formula	symmetry	system	theory	remark	result
GaCo3	Pm-3m	(001) biaxial strain, ε = -1%	DFT-PBEsol	-	density of electronic states g(E) within roughly 0.2 eV on either side of the Fermi level 1.599 states/eV per atom; average band velocity magnitude at EF 1.491 10⁵ m/s; spin polarisation near the Fermi level -82.79 %; maximum site-projected spin moment 1.364 μ_B; magnetocrystalline anisotropy per atom (positive favours an easy axis over an easy plane) 0.002 meV per atom; Ku 0.035 MJ/m³
Sn2WS4Se2	C2/m	-	vdW-DF3-opt2	-	density of electronic states g(E) within roughly 0.2 eV on either side of the Fermi level 0.487 states/eV per atom
ReVSe3Te	Pm	(001) biaxial strain, ε = -2%	mTASK	-	density of electronic states g(E) within roughly 0.2 eV on either side of the Fermi level 0.197 states/eV per atom
AlAg7	Fmmm	+4.5% shear deformation between [010] and [100]	r2SCAN+SOC	-	density of electronic states g(E) within roughly 0.2 eV on either side of the Fermi level 0.272 states/eV per atom; strain energy per atom 5.498 meV per atom; shear component of the stress tensor 2.334 GPa
Mo3NbCN3	P3m1	(0001) biaxial strain, ε = +2.4%	DFT-PBEsol	-	density of electronic states g(E) within roughly 0.2 eV on either side of the Fermi level 0.356 states/eV per atom; strain energy per atom 23.04 meV per atom; direction-averaged in-plane stress σip (positive for tension) 15.04 GPa
Ni5CoFeMn	Amm2	-	DFT-PBEsol	-	density of electronic states g(E) within roughly 0.2 eV on either side of the Fermi level 0.866 states/eV per atom; shear modulus (VRH average) 112.4 GPa; Hill Young's modulus EH 286.6 GPa; maximum site-projected spin moment 3.041 μ_B; VRH Poisson's ratio 0.275; longitudinal wave speed cL in a polycrystal 6.344 km/s
AlIn2As3	I4/mmm	-	DFT-PBEsol	-	density of electronic states g(E) within roughly 0.2 eV on either side of the Fermi level 0.497 states/eV per atom; shear modulus (VRH average) 27.36 GPa; Hill Young's modulus EH 73.30 GPa; c11 114.5 GPa; c12 79.26 GPa; c13 36.45 GPa
Ga3Ag4MgCa2	P-4m2	-	BLYP	-	density of electronic states g(E) within roughly 0.2 eV on either side of the Fermi level 0.493 states/eV per atom
TiMnFe2Ir2Al2	P-4m2	-	DFT-PBEsol	-	density of electronic states g(E) within roughly 0.2 eV on either side of the Fermi level 0.572 states/eV per atom; spin polarisation near the Fermi level 83.63 %; maximum site-projected spin moment 2.888 μ_B; magnetocrystalline anisotropy per atom (positive favours an easy axis over an easy plane) 0.083 meV per atom; Ku 1.052 MJ/m³; orbital magnetic moment of the most magnetic element 0.072 μ_B
GaMg7	P-6m2	keeping the Mg7Sn lattice	DFT (r2SCAN)	doubtful	density of electronic states g(E) within roughly 0.2 eV on either side of the Fermi level 0.381 states/eV per atom
Cu5Al	P2/m	keeping the NiCu5 lattice	HSE12s	-	density of electronic states g(E) within roughly 0.2 eV on either side of the Fermi level 0.220 states/eV per atom
AgPtCuAl5	P4mm	+0.75% uniaxial strain along [001]	DFT (r2SCAN)	-	density of electronic states g(E) within roughly 0.2 eV on either side of the Fermi level 0.272 states/eV per atom; strain energy per atom 0.412 meV per atom; stress along the uniaxial loading direction (positive for tension) 0.947 GPa